Relaxed structures from a DFT study of a Ge dangling bond (backed by two O and one Ge) near the interface of GeO2 on Ge(001) (model 2)

They can include metastable forms and reference structures, such as a clean host or a free molecule. Learned potentials proposed many of the starting structures, and made any amorphous part.

A reaction's end (Ge124H6O65), relaxed in r2SCAN:
195
Lattice="11.3532 0 0 0 11.3532 0 -0.3471 0.6245 28.2975" pbc="T T T"
O 11.108 2.522 0.054
Ge 4.577 4.321 0.113
O 6.207 8.162 0.102
Ge 7.633 1.67 0.179
O 0.721 8.443 0.189
O 3.972 9.757 0.326
O 9.862 10.174 0.863
O 9.538 4.494 1.038
Ge 5.213 8.949 1.33
Ge 2.9 5.699 1.415
Ge 11.074 9.03 1.538
Ge 5.855 2.824 1.554
Ge 8.706 11.341 1.619
Ge 2.242 0.751 1.742
Ge 0.373 2.439 1.729
Ge 8.399 5.712 1.661
Ge 1.361 4.409 2.834
Ge 4.117 7.278 2.839
Ge 9.812 7.318 2.842
Ge 6.904 10.146 2.803
Ge 4.181 1.638 2.954
Ge 1.283 10.233 3.009
Ge 9.916 1.506 3.108
Ge 6.962 4.379 3.082
Ge 11.249 5.855 4.233
Ge 5.563 0.17 4.336
Ge 2.708 8.692 4.294
Ge 8.315 8.681 4.259
Ge 8.447 2.986 4.416
Ge 2.788 3.104 4.366
Ge 5.532 5.904 4.358
Ge 11.25 0.135 4.567
Ge 1.277 7.271 5.719
Ge 4.146 10.092 5.745
Ge 1.372 1.64 5.801
Ge 6.969 1.584 5.785
Ge 4.133 4.501 5.818
Ge 9.874 4.45 5.752
Ge 6.986 7.282 5.768
Ge 9.728 10.053 5.793
Ge 2.751 0.182 7.182
Ge -0.078 3.04 7.199
Ge 5.558 3.039 7.184
Ge 8.418 5.85 7.158
Ge 2.685 5.891 7.202
Ge 5.557 8.692 7.185
Ge 11.189 8.652 7.172
Ge 8.364 11.51 7.207
Ge 4.14 1.613 8.61
Ge 9.815 1.595 8.58
Ge 1.297 4.455 8.646
Ge 6.985 4.45 8.593
Ge 9.806 7.242 8.625
Ge 4.131 7.285 8.609
Ge 1.276 10.121 8.556
Ge 6.952 10.116 8.634
Ge 2.717 3.022 10.048
Ge 8.393 3.017 9.99
Ge 5.547 5.849 10.026
Ge 2.699 8.721 9.977
Ge 8.369 8.664 10.018
Ge -0.124 11.535 10.012
Ge 5.545 11.564 10.03
Ge 11.216 5.844 10.063
Ge 6.954 1.651 11.434
Ge 1.31 7.303 11.41
Ge 4.107 10.136 11.402
Ge 9.801 10.085 11.408
Ge 1.281 1.604 11.465
Ge 4.139 4.436 11.483
Ge 9.782 4.4 11.453
Ge 6.942 7.273 11.467
Ge 2.722 5.914 12.847
Ge -0.121 8.675 12.834
Ge 5.495 8.726 12.836
Ge 8.343 11.512 12.758
Ge -0.145 3.02 12.899
Ge 5.553 3.035 12.941
Ge 8.35 5.808 12.86
Ge 2.724 11.531 12.853
Ge 9.729 1.518 14.2
Ge 9.845 7.193 14.217
Ge 1.317 10.079 14.243
Ge 6.909 10.176 14.217
Ge 4.135 1.551 14.322
Ge 1.285 4.534 14.257
Ge 4.086 7.349 14.323
Ge 6.957 4.465 14.407
Ge 8.243 8.546 15.43
Ge 2.714 3.09 15.565
Ge -0.139 11.486 15.561
Ge 8.303 2.863 15.653
Ge 5.791 6.271 15.737
Ge -0.154 5.865 15.795
Ge 2.657 8.712 15.797
Ge 5.537 11.468 15.791
O 7.028 7.467 16.128
H 3.573 3.933 16.516
Ge 1.117 1.782 16.81
Ge 10.039 3.993 16.915
O 8.938 9.105 16.942
Ge 7.004 1.481 17.185
Ge 1.064 7.47 17.273
Ge 10.368 10.037 17.339
Ge 4.004 10.146 17.27
O 5.181 6.163 17.416
O -0.037 2.935 17.587
O 0.143 8.816 17.966
O 5.943 2.675 18.061
Ge 2.569 0.625 18.384
O 9.203 4.385 18.462
O 4.578 8.925 18.457
O 9.997 11.138 18.641
O 1.704 6.594 18.699
Ge 5.313 7.356 18.711
O 7.373 10.405 18.848
Ge 8.417 0.547 18.989
O 3.287 2.161 19.022
H 8.989 1.957 19.339
Ge 4.956 2.377 19.476
O 6.87 7.677 19.457
O 1.56 11.16 19.563
Ge 9.963 4.298 20.005
O 4.413 6.461 19.95
Ge 7.337 9.239 20.133
O 5.291 0.844 20.215
O 10.807 5.789 20.282
Ge 1.219 5.965 20.252
H 7.605 3.937 20.417
O 5.39 3.728 20.534
O 1.861 4.329 20.517
O 10.787 2.938 20.696
O 7.928 0.489 20.883
O 8.898 9.006 20.913
O 8.37 4.137 20.991
Ge 4.998 5.326 21.125
Ge 1.201 11.321 21.256
H 8.387 1.165 21.397
O 6.268 9.829 21.398
Ge 0.996 3.15 21.506
O 10.853 11.048 21.496
O 1.619 6.98 21.613
O 1.715 1.592 21.721
Ge 6.064 11.575 21.673
O 6.485 5.883 21.889
O 2.157 10.105 22.016
Ge 9.72 9.909 22.165
O 3.825 5.368 22.409
O 4.115 8.262 22.402
O 6.524 1.703 22.589
Ge 7.803 5.007 22.557
Ge 3.018 6.91 22.669
O 9.257 5.888 22.824
O 4.717 11.241 22.846
Ge 3.649 9.894 22.884
O 0.661 3.815 23.081
O 10.406 8.595 23.098
O 8.723 10.87 23.266
O 7.532 3.906 23.84
Ge 9.421 7.348 23.801
O 7.738 7.823 24.012
Ge 6.718 2.367 24.168
O 0.725 11.009 24.197
O 2.646 6.953 24.379
H 1.496 10.435 24.379
O 3.118 9.751 24.588
Ge 0.981 3.293 24.72
O 2.601 2.644 24.808
Ge 8.483 11.17 24.973
O 7.84 1.442 25.134
O 5.381 2.854 25.168
O 10.362 7.008 25.203
O -0.127 2.085 25.328
O 5.157 8.034 25.377
Ge 3.404 8.198 25.372
Ge 6.86 8.422 25.418
O 0.791 4.747 25.636
O 7.198 10.135 25.575
Ge 0.166 11.738 25.67
Ge 3.862 2.72 26.006
O 9.903 11.093 25.994
Ge 10.803 5.683 26.229
O 9.368 4.721 26.532
O 7.576 7.517 26.73
O 2.543 8.145 26.876
O 3.909 1.281 27.009
O 3.523 4.117 27.007
O 1.303 11.381 26.954
H 6.634 1.802 27.199
O 0.08 6.459 27.648
O 5.358 6.081 27.657
Ge 2.697 11.775 27.98
Ge 9.155 3.87 28.063
Ge 1.327 7.634 28.069
Ge 6.621 7.207 28.17

A reaction's end (Ge124H6O65), relaxed in r2SCAN:
195
Lattice="11.3532 0 0 0 11.3532 0 -0.3471 0.6245 28.2975" pbc="T T T"
O 11.108 2.523 0.056
Ge 4.561 4.328 0.102
O 6.197 8.176 0.109
Ge 7.634 1.675 0.169
O 0.659 8.393 0.17
O 3.964 9.78 0.322
O 9.856 10.172 0.869
O 9.535 4.502 1.022
Ge 5.196 8.962 1.328
Ge 2.893 5.699 1.425
Ge 5.854 2.831 1.54
Ge 11.062 9.02 1.535
Ge 8.389 5.72 1.635
Ge 8.7 11.346 1.615
Ge 2.239 0.757 1.741
Ge 0.369 2.443 1.731
Ge 1.36 4.407 2.842
Ge 4.114 7.282 2.838
Ge 9.802 7.314 2.841
Ge 6.9 10.15 2.801
Ge 4.184 1.643 2.946
Ge 1.285 10.228 2.996
Ge 9.914 1.506 3.107
Ge 6.962 4.386 3.068
Ge 11.249 5.856 4.233
Ge 5.567 0.176 4.335
Ge 2.71 8.695 4.294
Ge 8.313 8.683 4.256
Ge 8.45 2.993 4.408
Ge 2.794 3.102 4.366
Ge 5.537 5.908 4.351
Ge 11.255 0.131 4.558
Ge 1.282 7.27 5.719
Ge 4.154 10.092 5.744
Ge 1.381 1.633 5.796
Ge 6.979 1.588 5.783
Ge 9.882 4.447 5.752
Ge 4.142 4.502 5.813
Ge 6.993 7.281 5.767
Ge 9.735 10.052 5.787
Ge 2.762 0.181 7.181
Ge 8.381 0.16 7.205
Ge -0.063 3.035 7.195
Ge 5.571 3.044 7.182
Ge 8.43 5.85 7.158
Ge 2.697 5.89 7.201
Ge 5.57 8.693 7.185
Ge 11.196 8.652 7.169
Ge 4.156 1.614 8.605
Ge 9.839 1.593 8.586
Ge 1.314 4.448 8.645
Ge 7.003 4.449 8.594
Ge 9.822 7.239 8.625
Ge 4.149 7.28 8.609
Ge 1.287 10.116 8.551
Ge 6.974 10.114 8.63
Ge 8.421 3.022 9.992
Ge 5.57 5.846 10.032
Ge 2.711 8.716 9.967
Ge 8.39 8.662 10.02
Ge -0.098 11.53 10.02
Ge 5.572 11.57 10.018
Ge 2.74 3.019 10.052
Ge -0.119 5.839 10.061
Ge 6.987 1.649 11.429
Ge 1.338 7.288 11.406
Ge 4.125 10.141 11.371
Ge 9.829 10.074 11.414
Ge 1.312 1.6 11.476
Ge 4.17 4.425 11.49
Ge 9.803 4.406 11.466
Ge 6.966 7.271 11.475
Ge 2.753 5.904 12.85
Ge -0.086 8.656 12.834
Ge 5.491 8.729 12.809
Ge 8.365 11.501 12.756
Ge -0.118 3.018 12.903
Ge 5.601 3.031 12.947
Ge 8.378 5.818 12.889
Ge 2.779 11.529 12.853
Ge 9.753 1.507 14.196
Ge 1.384 10.049 14.219
Ge 6.913 10.155 14.189
Ge 4.213 1.529 14.335
Ge 1.33 4.514 14.263
Ge 9.899 7.184 14.253
Ge 4.114 7.353 14.32
Ge 6.973 4.479 14.439
Ge 8.259 8.552 15.401
Ge -0.047 11.495 15.495
Ge 2.797 3.083 15.552
Ge 8.392 2.914 15.658
Ge -0.096 5.835 15.818
Ge 5.816 6.322 15.773
Ge 2.686 8.692 15.82
Ge 5.601 11.433 15.842
O 7.124 7.436 16.182
H 3.637 3.932 16.514
Ge 1.212 1.753 16.762
O 8.847 9.396 16.826
Ge 10.13 3.97 16.974
Ge 7.021 1.601 17.169
Ge 10.412 10.076 17.244
Ge 1.077 7.448 17.301
Ge 4.03 10.113 17.31
O 5.09 6.309 17.403
O 0.064 2.881 17.538
O 0.02 8.745 17.907
O 5.92 2.696 18.085
Ge 2.582 0.554 18.361
O 9.268 4.215 18.496
O 9.977 11.201 18.527
O 4.498 8.936 18.585
H 6.697 4.886 18.821
O 1.694 6.617 18.752
Ge 5.239 7.359 18.817
Ge 8.309 11.707 18.82
O 7.229 10.315 18.903
O 3.309 2.046 19.043
H 7.117 5.381 19.181
Ge 4.96 2.351 19.515
O 1.553 11.046 19.502
O 6.747 7.723 19.652
O 4.377 6.358 19.985
Ge 9.906 4.205 20.114
O 5.449 0.815 20.184
O 10.82 5.691 20.295
Ge 1.212 5.892 20.279
Ge 7.257 9.272 20.292
O 8.338 1.002 20.457
O 10.888 2.792 20.491
O 1.914 4.279 20.53
H 9.234 1.254 20.731
O 5.128 3.589 20.711
O 8.862 9.104 20.946
O 8.512 3.982 21.116
Ge 5.04 5.261 21.177
Ge 1.136 11.269 21.179
Ge 1.012 3.041 21.412
O 10.78 11.095 21.432
O 1.773 1.495 21.624
O 6.356 9.988 21.628
O 1.615 6.889 21.656
O 6.548 5.819 21.847
Ge 5.75 11.615 21.808
O 1.898 9.959 22.01
Ge 9.71 9.964 22.221
O 4.039 8.278 22.386
Ge 7.904 4.909 22.45
O 3.901 5.362 22.497
O 6.47 1.565 22.691
Ge 3.024 6.853 22.691
O 4.289 11.301 22.722
O 9.241 5.922 22.916
Ge 3.392 9.834 22.877
O 0.55 3.636 22.986
O 10.382 8.63 23.124
O 8.747 10.972 23.286
O 7.455 3.937 23.817
Ge 9.362 7.395 23.83
O 7.706 7.976 23.989
Ge 6.716 2.409 24.188
O 0.636 11.089 24.202
O 2.648 6.933 24.402
H 1.333 10.429 24.377
O 2.97 9.724 24.595
Ge 0.927 3.296 24.655
O 2.572 2.711 24.76
Ge 8.459 11.236 24.99
O 7.848 1.514 25.17
O 5.351 2.84 25.181
O 10.25 7.112 25.29
O -0.127 2.137 25.434
O 0.704 4.834 25.415
O 5.116 8.138 25.376
Ge 3.363 8.196 25.392
Ge 6.824 8.504 25.41
O 7.148 10.222 25.58
Ge 0.118 11.775 25.715
Ge 3.813 2.748 25.979
O 9.858 11.135 26.043
Ge 10.766 5.713 26.175
O 9.361 4.719 26.517
O 7.534 7.561 26.7
O 2.542 8.136 26.914
O 3.843 1.295 26.97
O 3.478 4.129 27.009
O 1.264 11.347 26.972
H 6.614 1.799 27.204
O 5.329 6.099 27.64
O 0.134 6.373 27.615
Ge 9.161 3.875 28.048
Ge 2.667 11.784 27.97
Ge 6.6 7.222 28.144
Ge 1.304 7.605 28.074

A reaction's end (Ge124H6O65), relaxed in r2SCAN:
195
Lattice="11.3532 0 0 0 11.3532 0 -0.3471 0.6245 28.2975" pbc="T T T"
O 11.106 2.506 0.072
Ge 4.569 4.308 0.092
O 6.191 8.166 0.107
Ge 7.631 1.66 0.178
O 0.671 8.395 0.178
O 3.943 9.752 0.35
O 9.859 10.164 0.879
O 9.534 4.49 1.032
Ge 5.198 8.948 1.337
Ge 2.904 5.693 1.41
Ge 5.854 2.82 1.545
Ge 11.068 9.012 1.542
Ge 8.392 5.711 1.644
Ge 8.703 11.338 1.624
Ge 0.37 2.437 1.745
Ge 2.233 0.747 1.756
Ge 1.366 4.41 2.835
Ge 4.118 7.269 2.842
Ge 9.805 7.309 2.846
Ge 6.902 10.143 2.806
Ge 4.183 1.636 2.951
Ge 1.283 10.22 3.01
Ge 9.915 1.5 3.116
Ge 6.961 4.377 3.073
Ge 11.255 5.853 4.234
Ge 5.57 0.172 4.338
Ge 2.714 8.688 4.297
Ge 8.316 8.68 4.261
Ge 8.451 2.989 4.413
Ge 2.797 3.104 4.366
Ge 5.54 5.902 4.358
Ge 11.256 0.127 4.569
Ge 1.285 7.269 5.722
Ge 4.157 10.089 5.746
Ge 1.384 1.635 5.798
Ge 6.981 1.586 5.787
Ge 9.885 4.447 5.752
Ge 4.144 4.499 5.818
Ge 6.996 7.279 5.771
Ge 9.735 10.05 5.795
Ge 2.767 0.183 7.182
Ge 8.384 0.162 7.21
Ge -0.06 3.039 7.198
Ge 5.574 3.043 7.186
Ge 2.701 5.892 7.203
Ge 8.436 5.851 7.159
Ge 5.573 8.694 7.188
Ge 11.2 8.653 7.172
Ge 4.161 1.615 8.61
Ge 9.841 1.599 8.588
Ge 1.318 4.453 8.646
Ge 7.006 4.452 8.594
Ge 9.826 7.242 8.628
Ge 4.152 7.285 8.612
Ge 1.29 10.121 8.551
Ge 6.975 10.117 8.633
Ge 8.425 3.03 9.994
Ge 5.575 5.851 10.031
Ge 2.714 8.725 9.97
Ge 8.392 8.666 10.021
Ge -0.091 11.539 10.02
Ge 5.577 11.572 10.026
Ge 2.745 3.026 10.051
Ge -0.11 5.848 10.064
Ge 6.991 1.659 11.431
Ge 1.344 7.301 11.413
Ge 4.126 10.145 11.38
Ge 9.832 10.084 11.407
Ge 1.32 1.61 11.475
Ge 4.174 4.435 11.489
Ge 9.811 4.418 11.462
Ge 6.966 7.278 11.476
Ge -0.083 8.677 12.834
Ge 5.489 8.729 12.817
Ge 8.375 11.513 12.751
Ge -0.111 3.03 12.898
Ge 5.602 3.043 12.948
Ge 8.388 5.831 12.882
Ge 2.763 5.915 12.854
Ge 2.789 11.547 12.857
Ge 9.769 1.517 14.189
Ge 9.898 7.207 14.247
Ge 1.383 10.077 14.217
Ge 6.913 10.171 14.174
Ge 4.216 1.549 14.35
Ge 1.335 4.527 14.26
Ge 4.122 7.349 14.343
Ge 6.992 4.482 14.425
Ge 8.258 8.579 15.392
Ge -0.033 11.528 15.509
Ge 8.394 2.905 15.645
Ge 2.796 3.105 15.568
Ge -0.094 5.858 15.798
Ge 5.848 6.304 15.774
Ge 2.68 8.715 15.808
Ge 5.623 11.453 15.84
O 7.115 7.471 16.168
H 3.642 3.967 16.514
Ge 1.208 1.793 16.802
O 8.819 9.449 16.813
Ge 10.118 4 16.941
Ge 7.049 1.6 17.192
Ge 10.383 10.122 17.243
Ge 1.054 7.493 17.275
Ge 4.039 10.131 17.282
O 5.213 6.209 17.441
O 0.044 2.924 17.56
O -0.014 8.775 17.89
O 5.904 2.725 18.028
Ge 2.593 0.566 18.387
O 9.212 4.312 18.429
O 4.555 8.931 18.52
O 9.99 11.263 18.521
O 1.697 6.673 18.72
Ge 5.275 7.352 18.783
Ge 8.347 0.45 18.921
O 7.341 10.349 18.984
O 3.345 2.003 19.159
Ge 5.008 2.396 19.497
O 1.572 11.027 19.516
O 6.79 7.708 19.605
O 4.383 6.396 19.964
Ge 9.829 4.353 20.052
O 5.668 0.91 20.155
O 10.771 5.817 20.222
Ge 1.174 5.943 20.228
H 8.489 1.163 20.261
Ge 7.276 9.233 20.306
O 1.846 4.314 20.443
O 10.788 2.95 20.528
O 5.189 3.647 20.682
O 8.377 4.116 20.975
O 8.831 9 21.043
Ge 5.032 5.31 21.172
Ge 1.048 11.278 21.16
Ge 0.958 3.12 21.402
O 10.693 11.027 21.382
O 1.613 1.525 21.607
O 1.564 6.91 21.627
O 6.325 9.964 21.607
Ge 5.694 11.581 21.761
O 6.513 5.902 21.87
H 9.716 2.357 21.963
O 1.76 9.967 22.046
O 3.971 8.298 22.319
Ge 9.74 9.864 22.267
Ge 7.838 4.909 22.43
O 3.846 5.375 22.452
O 4.133 11.327 22.485
O 6.509 1.397 22.735
Ge 2.973 6.865 22.657
Ge 3.305 9.841 22.814
H 9.309 1.26 22.924
O 9.503 2.207 22.893
O 0.717 3.787 22.991
O 9.217 5.84 22.95
O 10.423 8.531 23.147
O 8.793 10.891 23.345
O 7.228 3.966 23.751
Ge 9.363 7.321 23.852
O 7.726 7.958 23.997
Ge 6.73 2.36 24.168
O 0.561 11.056 24.214
O 2.615 6.971 24.368
H 1.276 10.414 24.367
O 3.001 9.762 24.558
Ge 0.942 3.29 24.65
O 2.571 2.652 24.778
Ge 8.455 11.208 25.046
O 7.858 1.495 25.183
O 5.346 2.691 25.174
O 10.249 7.06 25.313
O 5.11 8.117 25.342
Ge 3.358 8.22 25.356
Ge 6.82 8.474 25.409
O -0.103 2.14 25.454
O 0.736 4.801 25.475
O 7.136 10.193 25.601
Ge 0.109 11.778 25.733
Ge 3.82 2.698 25.985
O 9.851 11.143 26.101
Ge 10.783 5.675 26.208
O 9.366 4.693 26.534
O 7.527 7.537 26.702
O 2.523 8.163 26.873
O 3.846 1.277 27.021
O 3.518 4.112 26.982
O 1.278 11.325 26.961
H 6.614 1.793 27.208
O 5.335 6.089 27.645
O 0.138 6.374 27.636
Ge 2.655 11.76 27.991
Ge 9.157 3.855 28.065
Ge 1.318 7.613 28.061
Ge 6.601 7.212 28.155

A reaction's end (Ge124H6O65), relaxed in r2SCAN:
195
Lattice="11.3532 0 0 0 11.3532 0 -0.3471 0.6245 28.2975" pbc="T T T"
O 11.104 2.514 0.049
Ge 4.563 4.316 0.084
O 6.221 8.175 0.115
Ge 7.628 1.669 0.158
O 0.672 8.411 0.181
O 3.979 9.781 0.305
O 9.847 10.169 0.863
O 9.532 4.486 1.028
Ge 5.199 8.957 1.319
Ge 2.885 5.683 1.409
Ge 5.849 2.824 1.532
Ge 11.054 9.021 1.536
Ge 8.389 5.709 1.634
Ge 8.69 11.341 1.608
Ge 2.237 0.746 1.724
Ge 0.365 2.432 1.723
Ge 1.353 4.398 2.833
Ge 4.106 7.272 2.823
Ge 9.796 7.309 2.836
Ge 6.893 10.145 2.797
Ge 4.176 1.635 2.937
Ge 1.278 10.227 2.992
Ge 9.906 1.501 3.1
Ge 6.955 4.378 3.063
Ge 11.243 5.85 4.225
Ge 5.558 0.171 4.328
Ge 5.527 5.902 4.343
Ge 2.702 8.686 4.284
Ge 8.305 8.677 4.25
Ge 8.441 2.986 4.405
Ge 2.787 3.095 4.358
Ge 11.247 0.129 4.554
Ge 9.874 4.445 5.745
Ge 1.273 7.264 5.712
Ge 4.144 10.086 5.736
Ge 1.372 1.632 5.791
Ge 6.968 1.581 5.778
Ge 4.133 4.495 5.806
Ge 6.983 7.276 5.76
Ge 9.725 10.047 5.781
Ge 2.752 0.176 7.174
Ge -0.074 3.034 7.191
Ge 5.559 3.036 7.177
Ge 8.421 5.848 7.152
Ge 2.687 5.884 7.193
Ge 11.184 8.646 7.162
Ge 5.559 8.688 7.178
Ge 8.367 11.506 7.2
Ge 1.272 10.114 8.54
Ge 4.143 1.607 8.605
Ge 9.823 1.591 8.574
Ge 1.304 4.446 8.642
Ge 6.993 4.444 8.583
Ge 9.81 7.237 8.626
Ge 4.137 7.275 8.6
Ge 6.959 10.108 8.629
Ge 8.405 3.017 9.983
Ge 5.562 5.84 10.018
Ge 2.695 8.713 9.954
Ge 8.374 8.659 10.026
Ge -0.116 11.529 10.005
Ge 5.557 11.56 10.023
Ge 2.727 3.015 10.051
Ge 11.224 5.836 10.061
Ge 6.973 1.648 11.426
Ge 1.327 7.295 11.402
Ge 4.102 10.127 11.372
Ge 9.81 10.088 11.411
Ge 1.286 1.595 11.466
Ge 4.168 4.424 11.481
Ge 9.79 4.398 11.457
Ge 6.947 7.258 11.475
Ge 2.758 5.91 12.832
Ge -0.105 8.67 12.822
Ge 5.464 8.709 12.812
Ge 2.746 11.521 12.841
Ge 8.351 11.516 12.767
Ge -0.142 3.007 12.902
Ge 5.589 3.025 12.949
Ge 8.362 5.799 12.883
Ge 9.728 1.518 14.232
Ge 1.33 4.516 14.218
Ge 9.876 7.194 14.221
Ge 1.352 10.058 14.226
Ge 6.883 10.154 14.169
Ge 4.172 1.525 14.318
Ge 4.105 7.331 14.347
Ge 6.976 4.452 14.45
Ge 8.23 8.553 15.374
Ge 2.779 3.097 15.536
Ge -0.066 11.509 15.524
Ge 8.381 2.91 15.738
Ge -0.084 5.856 15.742
Ge 5.83 6.278 15.781
Ge 2.659 8.691 15.81
Ge 5.534 11.407 15.815
O 7.094 7.451 16.169
H 3.635 3.945 16.484
Ge 1.19 1.789 16.762
O 8.825 9.433 16.771
Ge 10.145 4.066 16.962
Ge 6.956 1.533 17.165
Ge 1.054 7.447 17.277
Ge 4.006 10.071 17.324
Ge 10.386 10.074 17.264
O 0.045 2.932 17.537
O 5.216 6.137 17.45
O -0.022 8.72 17.898
O 5.974 2.653 18.174
Ge 2.56 0.562 18.355
O 9.443 4.671 18.465
O 4.48 8.817 18.525
O 9.87 11.112 18.59
O 1.69 6.614 18.714
Ge 5.244 7.262 18.81
Ge 8.164 11.537 18.792
H 9.646 2.082 18.914
H 8.969 2.394 18.88
O 7.134 10.118 18.855
O 3.291 2.084 18.974
Ge 4.923 2.313 19.542
O 1.48 11.124 19.495
O 6.74 7.579 19.681
O 4.344 6.29 19.98
Ge 9.966 4.408 20.11
O 5.245 0.734 20.219
Ge 1.28 5.98 20.303
Ge 7.239 9.142 20.295
O 8.025 0.648 20.517
O 10.931 2.972 20.463
O 10.893 5.84 20.482
O 1.978 4.365 20.562
O 5.12 3.543 20.745
H 8.601 1.352 20.84
O 8.864 9.045 20.919
O 8.512 4.039 21.001
Ge 4.996 5.215 21.199
Ge 1.158 11.314 21.201
Ge 1.038 3.135 21.418
O 10.813 11.056 21.446
O 1.754 1.563 21.624
O 1.726 7.024 21.623
O 6.325 9.898 21.591
Ge 5.854 11.575 21.776
O 6.51 5.774 21.854
O 2.067 10.061 21.968
Ge 9.707 9.933 22.184
Ge 7.895 4.885 22.402
O 3.888 5.371 22.539
O 4.12 8.304 22.463
O 6.58 1.582 22.591
Ge 3.074 6.901 22.724
O 9.223 5.908 22.866
Ge 3.502 9.885 22.924
O 4.502 11.289 22.882
O 0.582 3.712 23.002
O 10.372 8.61 23.109
O 8.725 10.929 23.251
O 7.523 3.886 23.771
Ge 9.354 7.366 23.8
O 7.695 7.936 23.981
Ge 6.741 2.373 24.134
O 0.674 11.077 24.168
O 2.65 6.955 24.424
H 1.38 10.429 24.357
O 2.983 9.745 24.619
Ge 0.942 3.303 24.659
O 2.575 2.684 24.755
Ge 8.474 11.202 24.962
O 7.844 1.473 25.144
O 5.355 2.812 25.095
O 10.26 7.071 25.246
O -0.131 2.124 25.381
O 5.12 8.138 25.413
Ge 3.368 8.215 25.414
Ge 6.833 8.479 25.408
O 0.732 4.805 25.492
O 7.178 10.19 25.582
Ge 0.14 11.768 25.672
Ge 3.843 2.729 25.945
O 9.885 11.111 25.998
Ge 10.764 5.702 26.179
O 9.355 4.712 26.517
O 7.546 7.537 26.699
O 2.54 8.147 26.932
O 1.282 11.36 26.942
O 3.872 1.294 26.96
O 3.526 4.123 26.964
H 6.618 1.8 27.184
O 5.33 6.102 27.647
O 0.091 6.408 27.616
Ge 2.682 11.783 27.948
Ge 9.156 3.867 28.046
Ge 6.609 7.215 28.145
Ge 1.293 7.609 28.076
